Ba3ZnSb2O9 in P63/mmc; r2SCAN; formation energy -2.32 eV per atom
In2MoO4(TeO3)2 in P21/c; r2SCAN+rVV10; formation energy -1.68 eV per atom
NbV2S6 in C2/m; r2SCAN+rVV10; formation energy -1.08 eV per atom
PuS2Br2 in C2/m, no. 12; r2SCAN+rVV10; formation energy -1.38 eV per atom